First-principles data

Calculations on Ra₂NCl [R3̄m] with r²SCAN+rVV10 yield an elastic stiffness constant C11 of 62.6 GPa, an elastic stiffness constant C12 of 27.0 GPa, an elastic stiffness constant C13 of 31.0 GPa, an elastic stiffness constant C33 of 80.2 GPa, an elastic stiffness constant C44 of 22.7 GPa and an elastic stiffness constant C14 of 9.4 GPa.